Calculated properties

- Nb3MoCo8 (#115): DFT (PBE) formation energy -0.1 eV/atom